Q: What does HSE06+D3(BJ) give for NbMo2S3Se3 in P3m1 (remark: doubtful: it includes the strain energy of another functional's geometry)?
A: The E_f is -0.94 eV/atom.

Q: What does PET-MAD-S 1.6 (machine-learned potential) give for ZnCuAg3 in Cm?
A: The E_f is 0.03 eV/atom.

Q: What does r²SCAN give for PdAu3Sn6 in P3m1?
A: The E_f is -0.17 eV/atom.

Q: What does PET-OMat-S (machine-learned potential) give for Ge2Se3 in C2/c (remark: doubtful: it relaxed to a cell whose proportions differ from the given one's by over 8%)?
A: The E_f is -0.10 eV/atom.